DFT results

Q: What does r²SCAN give for a (100)-oriented surface of LaNiBN in P4/nmm (3.7 Å film)?
A: The theoretical band gap is 0.00 eV.
Measurements on bulk LaNiBN (P4/nmm) find a band gap of 0 eV (a metal, no gap).